Simulation summary

Formula  Symmetry  Theory  Result
Mn3S4  P-1  r2SCAN  electrons per atom (filled shells, Mn 3d) 5.3; band centre from the valence band top (filled shells, Mn 3d) -3.24 eV; electrons per atom (filled shells, S 3p) 4.9; band centre from the valence band top (filled shells, S 3p) -3.37 eV
scandium manganese nickel silicide (ScMnNiSi2)  I-4m2  r2SCAN  electrons per atom (filled shells, Sc 3d) 1.9; band centre from the Fermi level (filled shells, Sc 3d) -2.36 eV; electrons per atom (filled shells, Mn 3d) 5.8; band centre from the Fermi level (filled shells, Mn 3d) -2.90 eV; electrons per atom (filled shells, Ni 3d) 8.9; band centre from the Fermi level (filled shells, Ni 3d) -2.48 eV